Q: What does r²SCAN+rVV10 give for a neutral O atom on C's site in H-covered 4H-SiC(11-20) (1.07 nm² cell) (remark: the dopant has lost some of that site's bonds; charges from the smooth valence density)?
A: The Bader charge of the O atom (in the third atomic layer) is -1.67 e and the Bader charge of the O atom (in the fifth atomic layer) is -1.67 e.

Task: estimate the r²SCAN+rVV10 result for O_Se in ordered Mg0.5Zn0.5Se [P-4m2, No. 115] (atomically ordered alloy).
Answer: Bader charge of the O atom (defect charge 0) -1.52 e